Calculated properties

Q: What does PBEsol+DMFT give for TiTaAu (P4/nmm) (remark: doubtful: differences from other cells or methods may come from unequal k-meshes, smearings or other settings)?
A: The largest instantaneous moment of a d shell is 1.627 μB and the mass enhancement of the quasiparticles is 1.092.

Q: What does PBEsol+DMFT give for distrontium cuprate (Sr₂CuO₃) (Immm) (ε_[001] = -2%, uniaxial)?
A: The largest instantaneous moment of a d shell is 0.754 μB.

Q: What does PBEsol+DMFT give for KAg₂RhF₆ (R-3)?
A: The largest instantaneous moment of a d shell is 0.810 μB.